Simulation summary

Compound	Space group	Case	Theory	Remark	Result
beta-N4Si3	-	Rh in an interstitial position (Rh_i), charge +2, spin 1/2, about Ci symmetry	DD-PBE0 on HSE06 geometries	-	sum of N atomic spin populations 0.21 electrons; sum of Rh atomic spin populations 0.78 electrons; sum of Si atomic spin populations 0.00 electrons
cubic O3Y2	-	N-vacancy pair (N_O–V_Y), charge +1, spin 1/2, on the Y site with 6 O at a mean 2.28 Å, about C1 symmetry	PBEsol on HSE06 geometries	-	sum of N atomic spin populations 0.58 electrons; sum of O atomic spin populations 0.37 electrons; sum of Y atomic spin populations 0.05 electrons
monoclinic ZrO2	P21/c	N on O's site next to Ta on Zr's site, charge +1, spin 1/2, on the O site with 3 Zr at a mean 2.09 Å, about C1 symmetry	DFT-HSE06	this charge is never the stable one	sum of N atomic spin populations 0.84 electrons; sum of O atomic spin populations 0.18 electrons; sum of Ta atomic spin populations -0.01 electrons; sum of Zr atomic spin populations -0.01 electrons